Simulation summary

| formula | space group | case | method | remark | result |
|---|---|---|---|---|---|
| non-crystalline SiBCN with 8 atom % H (represented by Si₂₈B₂₄N₅₄C₈H₁₀) | - | reaction B-N + H2 → B-H + H-N of one molecule with one B-N bond, at one 1.44 Å bond picked for a low product, with the attacked B bonded to 2 N and 1 C, and the leaving N to 1 H and 2 B at angles of 104° and 114° to the bond | r²SCAN on r²SCAN+rVV10 geometries | the same calculation in r2SCAN+rVV10 missed its lab check on reaction energies; the glass is a bond-switching model; this glass's gap and easiest reactions may be those of defects | ΔE_rxn (vs. free molecule + empty glass, negative = favourable) -1.45 eV |
| N DB (backed by 2 Ga + 1 Al) near the Al₂O₃/Al₀.₂₅Ga₀.₇₅N(0001) interface | - | 1.3 Å into the Al₀.₂₅Ga₀.₇₅N from its (000-1) nitrogen-face interface with Al₂O₃ (interface 2) | HSE06 | one site in one model; this method failed its lab check on Si and SiC | ε_vert(0→-1) − E_VBM(Al₀.₂₅Ga₀.₇₅N) 2.41 eV; relaxation energy after the vertical transition from charge 0 to -1 0.85 eV; ε_vert(-1→0) − E_VBM(Al₀.₂₅Ga₀.₇₅N) 0.78 eV; relaxation energy after the vertical transition from charge -1 to 0 0.78 eV; 1D configuration coordinate offset ΔQ, charge states 0/-1 1.7 amu^½ Å |
| reaction Mo((CH3)3CN)(NH)* → Mo((CH3)3CNH)N* on Mo/N-terminated β-Mo2N(001) | - | - | optB88-vdW//rev-vdW-DF2 | the same calculation in rev-vdW-DF2 missed its lab check; the program warned about an electronic state | activation energy (Ea) relative to the adsorbed reactant state 2.76 eV |
| Rh | Fm-3m | F–vacancy complex | PBEsol on rescaled r²SCAN geometries | not checked against measurements | base-10 logarithm of the number of vacancies per host atom needed to bind half of the fluorine atoms at 100 °C -51.6; base-10 logarithm of the number of vacancies per host atom needed to bind half of the fluorine atoms at 400 °C -29.6; base-10 logarithm of the number of vacancies per host atom needed to bind half of the fluorine atoms at 800 °C -19.4 |
| amorphous HfO₂ surface with an OH density of 6.7 nm⁻² | - | reaction O-H* + Hf(MeCp)2Me(OMe) → O-Hf(MeCp)2Me* + MeOH (Hf(MeCp)2Me(OMe) = methoxo(methyl)bis(methylcyclopentadienyl)hafnium) at a full inhibitor layer of butanethiol (bound by BuSH + OH* → C4H9S* + H2O; 3.3 per nm²), less one molecule per cell,, lateral cell area: 1.19 nm² | r²SCAN+rVV10 | one patch of a glass that a learned potential made | shorter reacting H-O distance at the transition state 1.18 Å; longer reacting H-O distance at the transition state 1.27 Å; shorter reacting Hf-O distance at the transition state 2.16 Å; longer reacting Hf-O distance at the transition state 2.35 Å |
| gaseous FeI(CO) | - | name: carbonyliodoiron | B2GP-PLYP-D3(BJ)//ωB97X-D3(BJ) | not checked against measurements; probably a little low, as the bonds to iodine come out too short | vertical electron affinity EA_v 0.80 eV; vertical electron detachment energy of the anion 1.20 eV |
| Al-on-Ti antisite defect 1.3 Å under the Al-terminated (110) face of Al₃Ti | - | - | BEEF-vdW on rescaled rev-vdW-DF2 geometries | the same calculation in rev-vdW-DF2 missed its lab check on pure metals | reaction energy ΔE for host + Al(s) → Al-substituted host + Ti(s) 1.68 eV; E_seg (vs. equivalent site 4.0 Å deep, negative when this site is preferred) -0.01 eV |
| a-InGaO (In:Ga = 2:1) | - | O atom (of a hydroxyl; neighbours Ga at 1.91 Å (which has 5 O), In at 2.32 Å (6 O); H at 0.973 Å; 0.97 Å from the defect) at interstitial H (charge +1; as a hydroxyl; nearest metals Ga at 2.4 Å, In at 2.7 Å, Ga at 2.8 Å, Ga at 3.0 Å and In at 3.2 Å) | LAK ΔSCF on r²SCAN geometries | a learned potential made the glass; without the cell's charged background, about 0.2 eV higher per unit of positive charge | O 1s core-level binding energy shift relative to the O average in the defect-free film 1.35 eV |
| aqueous Ge-Si scission with OH⁻ as the etching species (GeH₂(OH)-SiH₃ cluster for SiGe) | - | plus 3 explicit H2O, etchant conc. 1 M, proceeding associatively | ωB97M-V/C-PCM//B3LYP-D4 | this method missed its lab check | relative free energy of the product complex (PC) at 25 °C, with the sum of the isolated reactants set to zero -3.6 kJ mol⁻¹ |
| α-GaN | - | Mn-vacancy pair (Mn_Ga–V_Ga), spin state with total moment 4 μB for defect charge +1 and 5 μB for defect charge 0 | DD-r²SCAN | the spin is unsure; such values missed their lab check | photoluminescence linewidth at 0 K for recombination of a conduction-band electron with the defect in charge state +1 0.54 eV |
| L12 LaPd3 | Pm-3m | r2SCAN structure | r²SCAN+SOC + Boltzmann transport with a constant mean free path | not checked against measurements | three-axis-averaged transverse orbital Δρ/ρ(0) at Bℓ = 100 T nm (ℓ the mean free path) 0.18 %; three-axis-averaged transverse orbital Δρ/ρ(0) at Bℓ = 1000 T nm (ℓ the mean free path) 12 %; orbital magnetoresistance with field parallel to current (average of three axes, B times mean free path = 100 T nm) 0.23 %; orbital magnetoresistance with field parallel to current (average of three axes, B times mean free path = 1000 T nm) 14 % |
| gaseous GeBr3⁺ | - | singlet, cation of: tribromogermyl radical | ωB97X-D3(BJ) | - | mode 1 harmonic frequency (6 modes sorted low to high) 94 cm-1; mode 2 harmonic frequency (6 modes sorted low to high) 95 cm-1; mode 3 harmonic frequency (6 modes sorted low to high) 122 cm-1; mode 4 harmonic frequency (6 modes sorted low to high) 270 cm-1; mode 5 harmonic frequency (6 modes sorted low to high) 422 cm-1; mode 6 harmonic frequency (6 modes sorted low to high) 423 cm-1 |
| a free-standing (001) film of 6 cation layers cut from polar orthorhombic (Pca21) HfO2 | - | polar axis c, 1×2 cell, with 2 × (OH⁻ added on the positive face and H⁺ added on the negative face), doped with 2 Sc for Hf and 1 O vacancy per 52 Å² cell, dopants in the outermost cation layer at the polarization's positive face | one-shot HSE06 on r²SCAN+rVV10 orbitals and geometries | the same calculation in r2SCAN+rVV10 missed its lab check | segregation energy from the film's middle (negative if favorable) 0.022 eV per Sc |
| AlNi | Pm-3m | Ta diffusion by exchange with a vacancy, substitutional on the Ni site, paired with V_Ni | r2SCAN | - | Bader charge of Ta in the lowest-energy configuration -1.48 e; magnetic moment of the tantalum atom in the minimum-energy configuration 0.65 μB; relaxation volume Ω_rel of the lowest-energy state 9.3 Å^3; shortest Ta–Al interatomic distance in the most stable configuration 2.60 Å; shortest Ta–Ni interatomic distance in the most stable configuration 2.84 Å |
| gas-phase dissociative attachment (e + Fe(CO)₂(NO)₂ → NO + Fe(CO)₂(NO)⁻) | - | - | B2GP-PLYP-D3(BJ)//ωB97X-D3(BJ) | not checked against measurements; a ground state's spin is unsure | thermodynamic energy threshold E_thr at 0 K -0.49 eV |
| methylated amorphous SiO₂ with 2.8 Si-CH₃/nm² and 1.4 OH/nm² (model of SiOCH) | - | reaction OH* + AcOH → OAc* + H2O (AcOH = acetic acid), lateral cell area: 1.45 nm² | optB88-vdW//r²SCAN+rVV10 | r2SCAN+rVV10 missed its lab check on barriers; one patch of a glass that a learned potential made; the slab may have a lower form | energy of the transition state with respect to the separated reactants -0.04 eV |
| gas-phase dissociative electron attachment e⁻ + SiPh(OMe)3 → SiPh(OMe)2⁻ + OCH3 | - | - | r²SCAN-D4//ωB97X-D3(BJ) | not checked against measurements | thermodynamic energy threshold E_thr at 0 K 3.60 eV |
| the gas-phase reaction GaMe2(OMe) → GaMe(OMe) + Me | - | - | CCSD(T)//PBE0-D3(BJ) | not checked against measurements | reaction enthalpy for bond cleavage at 298 K 317.2 kJ mol⁻¹ |
| gas-phase dissociative attachment (e + TaCl₄(OCH₂CF₃) → OCH₂CF₃ + TaCl₄⁻) | - | - | ωB97M-V//ωB97X-D3(BJ) | not checked against measurements; a ground state's spin is unsure | thermodynamic energy threshold E_thr at 0 K 2.00 eV |
| Ti-doped polar orthorhombic HfO₂ (Pca2₁) with Ti on 12.5% of cation sites | - | (001) film with εxx = εyy = -2% in the film plane, one quasirandom Hf₂₈Ti₄O₆₄ supercell, monodomain, index 1 for the long axis, index 3 for the polarization direction relative to fluorite | PBEsol | not checked against measurements | d33,eff of a clamped film along the film normal -1.55 pm/V |
| gaseous GaMe2(SMe) | - | - | PBE0-D3(BJ) | - | Ga-L bond length (L bound through C) 1.952 Å; Ga-L bond length (L bound through S) 2.198 Å; intrinsic atomic orbital (IAO) charge of the central Ga atom 0.78 e; atoms-in-molecules (AIM) charge of the central Ga atom 1.28 e |
| the reaction TiF4* → TiF3* + F* on Al-terminated γ-TiAl(110) | - | - | RPBE//rev-vdW-DF2 | this method puts whole depositions too far uphill; may include the slab's own magnetism | reaction energy at infinite separation of the adsorbed species 0.80 eV |
| clean (0001) facet of Ru | - | reaction Ru(tmm)(CO)3 → Ru(tmm)(CO)2* + CO* (Ru(tmm)(CO)3 = tricarbonyl(trimethylenemethane)ruthenium) at a full inhibitor layer of acetic acid (bound by AcOH → C2H3O2* + ½ H2; 7.6 per nm²), lateral cell area: 1.57 nm² | rev-vdW-DF2//r²SCAN+rVV10 | not checked against measurements; a surface atom is drawn up, over an unknown barrier; from a constrained structure, not a true saddle; its electronic state is in doubt; other bonds change too | energy of the transition state with respect to the separated reactants 6.02 eV; surface reaction barrier starting from the adsorbed state 6.32 eV; ΔETS = ETS(with inhibitor) − ETS(without inhibitor), best site on each surface 9.36 eV |
| rutile O₂Sn | P4₂/mnm | H at an interstitial site (Hᵢ), charge +1, Cs symmetry, local vibrational mode: the highest of 3, mainly a stretch of O-H | r2SCAN | - | proportion of the vibrational mode's kinetic energy localised on the hydrogen of the defect 0.94; normalized kinetic energy distribution (KED) weight in the mode for a neighboring O atom 0.99 Å away from the defect's H 0.06; tilt of the defect H atom's oscillation direction away from the c-axis 90 ° |